Calculated properties

According to AM05, B4N2AsP [Pm] (pressure: 1.5 GPa) has a DOS near EF (about ±0.2 eV) of 0.041 states/eV per atom. At the mBEEF level, BiCu3Te4 [I4/mmm] shows a DOS near EF (about ±0.2 eV) of 0.561 states/eV per atom. At the r2SCAN+rVV10 level, AgW3 [Immm] shows a DOS near EF (about ±0.2 eV) of 0.625 states/eV per atom and a Fermi velocity averaged over the Fermi surface of 4.283 10⁵ m/s. At the DFT (r2SCAN) level, Cu6PdRh [P4/mmm] (at the lattice parameters of RhNiCu6) (remark: doubtful) shows a DOS near EF (about ±0.2 eV) of 0.618 states/eV per atom. At the HISS+SOC level, AlMo2ZrN4 [P3m1] (at the lattice parameters of WMo2AlN4) shows a DOS near EF (about ±0.2 eV) of 0.324 states/eV per atom. At the DFT-PBEsol level, Ga4NP2Sb [P3m1] (ε = +2% along [1-100], all other strain components zero) shows a DOS near EF (about ±0.2 eV) of 0.128 states/eV per atom, an E(ε) − E(0) of 2.472 meV per atom and an axial stress under uniaxial loading (tensile positive) of 2.058 GPa. According to SOGGA, C49 HfSi2 [Cmcm] has a DOS near EF (about ±0.2 eV) of 0.230 states/eV per atom. According to LDA (VWN), Pt2HfSe4Te2 [P-3m1] (remark: doubtful) has a DOS near EF (about ±0.2 eV) of 0.324 states/eV per atom. According to optB88-vdW, SnCuS3 [R-3] (ε = -2.25% along [0001], all other strain components zero) has a DOS near EF (about ±0.2 eV) of 0.737 states/eV per atom. According to hybrid DFT (HSE06), AlZnPdBa [R3m] has a DOS near EF (about ±0.2 eV) of 0.544 states/eV per atom, a Fermi velocity averaged over the Fermi surface of 5.915 10⁵ m/s, a VRH shear modulus G of 16.45 GPa, a VRH-averaged elastic modulus E of 44.39 GPa, a C11 of 118.5 GPa and a C12 of 44.22 GPa. At the AM05 level, L12 Pd3Ti (+1.5% (111) biaxial strain, out-of-plane dimension fixed) (remark: doubtful: the average over energy may be far from the value at the Fermi level itself, and can even change the other way) shows a DOS near EF (about ±0.2 eV) of 0.665 states/eV per atom. According to DFT-PBEsol, Ba3GeN [Pm-3m] has a DOS near EF (about ±0.2 eV) of 1.295 states/eV per atom, a ħω_p (directional average) of 3.027 eV and a product of resistivity and electron mean free path, averaged over directions of 15.17 10⁻¹⁶ Ω m².